DFT results

r2SCAN+rVV10 run on zero-bias MIM junction of FE Hf0.5Zr0.5O2(001) (Pca2_1) with Mo(110) on both sides, 8 cation planes thick, ordered alloy, bcc Mo strained to fit the film, abrupt single-domain model, polarization counted from cubic fluorite, with 1/2 O removed and 1/2 F added for each outermost cation at its top interface, polarized away from the top interface, at the interface that the polarization points toward (remark: not checked against measurements; the film reconstructed here) finished: 2D density of O(film)···Mo(electrode) close contacts = 11.4 per nm², d_min(O_film–Mo_electrode) = 2.12 Å, mean interfacial bond length between film O and electrode Mo = 2.17 Å, 2D density of Hf(film)···Mo(electrode) close contacts = 13.9 per nm², d_min(Hf_film–Mo_electrode) = 2.78 Å, mean interfacial bond length between film Hf and electrode Mo = 3.27 Å